- MoReS4, neutral Mo-on-Re antisite (site 2 of 2) in a sheet, 36-atom cell: TASK (remark: doubtful: a missing or small moment may come from starting with too little spin, or none) work function 4.44 eV
- C4 Nb1 Ta2 Ti1 in P4mm, #99, scandium substituting for tantalum (site 1 of 2), 1-in-8 replacement: PBEsol near-Fermi-level density of states (DOS, window half-width ≈ 0.4 eV) 0.294 states/eV per atom
- Cr1 Mo1 N4 V2 in P3m1, #156: PBEsol K$_0$ 368 GPa
- Ag1 Pd1 S4 V2 in P-3m1, #164, (11-20) surface plane, t$_{film}$ = 7.8 Å: r2SCAN+rVV10 (remark: doubtful) work function 4.93 eV
- Bi2 Ge1 Se4 in R-3m, #166, two-dimensional structure, thickness of 2 layers: rVV10 valence band maximum below the vacuum level 5.58 eV
- orthorhombic SrNbO$_3$: r2SCAN+rVV10 enthalpy of formation -3.16 eV atom⁻¹
- CrB-type manganese monoboride, copper substituting for manganese, 1-in-12 replacement: r²SCAN near-Fermi-level density of states (DOS, window half-width ≈ 0.4 eV) 0.354 states/eV per atom, spin polarization near E$_F$ 3.31 %, total magnetization of the cell 23.19 μ_B, maximum local spin moment 2.350 μ_B
- Zn3Ta2O8 in C2/c, Ca substituting for Zn (site 2 of 2), 1 in 6: MACE-MPA-0+D3(BJ) (machine-learned potential) ΔE$_{sub}$ -3.64 eV